crystal	space group	method	unscreened Drude plasma frequency ħω_p [eV]	minimum Drude plasma frequency over polarization directions [eV]	energy of the lowest-lying plasmon [eV]	LSPR quality factor −ε′/ε″ (λ = 633 nm)	solar absorptance at zero transmittance [%]	visible transmittance T_vis at a film thickness of 10 nm [%]
AgAl	R-3m	r²SCAN	7.57	7.29	10.86	1.2	20	16